Simulation summary

Q: What does r2SCAN+U give for V2O3F2 (space group P-1)?
A: The electron effective mass m_e* at 4° to [1−10] is 1.5 m_0, the electron effective mass at 16° from c* is 6.4 m_0 and the electron effective mass m_e* at 16° to [11−1] is 8.6 m_0.

Q: What does r²SCAN give for the strontium platinum zirconium oxide Sr4PtZr3O12 (space group P-1)?
A: The elastic constant C45 is -0.5 GPa, the elastic constant C46 is 3.0 GPa and the elastic constant C56 is 2.7 GPa.

Q: What does r2SCAN+rVV10 give for GeIr2Se5 (space group P2/m)?
A: The cell volume per atom is 21.3 Å3/atom.

Task: estimate the r²SCAN result for intermetallic FeAl2 (space group Cmcm).
Answer: magnetic moment on the iron atom 1.84 Bohr magnetons

Task: estimate the r2SCAN+U result for the strontium cobalt oxide Sr2CoO4 (space group C2/m).
Answer: average partial charge on strontium by Bader partitioning 1.60 e, average partial charge on cobalt by Bader partitioning 1.74 e and average partial charge on oxygen by Bader partitioning -1.23 e

Task: estimate the r²SCAN result for the manganese zinc carbide Mn3ZnC (space group Pm-3m).
Answer: Mn 3d partial density of states at the Fermi level per eV per Mn atom 0.44, Zn 3d partial density of states at the Fermi level per eV per Zn atom 0.011 and C 2p partial density of states at the Fermi level per eV per C atom 0.23

Q: What does r²SCAN give for intermetallic Pd2Cu2Zn3 (space group C2/m)?
A: The average Bader volume of Pd is 16.6 Å^3, the average Bader volume of Cu is 12.4 Å^3 and the average Bader volume of Zn is 11.6 Å^3.

Q: What does r²SCAN give for the calcium lanthanum zinc germanide CaLaZnGe (space group F-43m)?
A: The CIELAB lightness L* is 77, the a* (CIELAB colour) is -4, the CIELAB b* is -12 and the C* value in CIELAB color space is 12.